compound; space group; theory; mean electron effective mass [m_e]
tetragonal potassium hexabromotellurate; -; r2SCAN+rVV10; 0.64
alfredopetrovite (Al2(SeO3)3·6H2O); -; r2SCAN+rVV10; 9.40
RbInSe2O8; R-3, No. 148; r²SCAN; 0.57
ZnGaCl4; P-1; r2SCAN+rVV10; 1.10
Cs2HgN2O6; C2/m, No. 12; r²SCAN; 1.80
PuCr2Rb3Se6; C2/m, No. 12; r2SCAN+rVV10; 1.80
GaZnCsBr4; P21/m, No. 11; r2SCAN+rVV10; 0.96
AgLiBr4; C2/c, No. 15; r2SCAN+rVV10; 1.60
BiRaO2Br; Cmcm, No. 63; r2SCAN+rVV10; 0.70
CsNaFeO3; Cmcm; r2SCAN+U; 2.50
SrBe2H6; C2/m; r²SCAN; 0.46
NpLi3S4; P2/c, No. 13; r²SCAN; 6.30
MgNa4Si2Te6; C2, No. 5; r2SCAN+rVV10; 0.70
VCrKBr6; P-31c, No. 163; r2SCAN+U+rVV10; 14.00
PaBi2Rb3O9; P-3m1, No. 164; r²SCAN; 0.21
NbLa3O7; Cmcm, No. 63; r²SCAN; 2.00
Al2GaN3; Cm, No. 8; r²SCAN; 0.28
IrRbPoO6; P312, No. 149; r²SCAN; 1.90
Cu2BiNaO4; P4/nmm, No. 129; r²SCAN; 2.00
C12H10CuN2O6; Cc, No. 9; r2SCAN+rVV10; 21.00
HgNaKTe2; I-4m2, No. 119; r2SCAN+rVV10; 0.12
NaAmPO4; P3m1; r²SCAN; 0.42
TbSmTl2S4; P2/m, No. 10; r2SCAN+rVV10; 1.00
MnCe2RaS5; I4/mcm, No. 140; r²SCAN; 1.20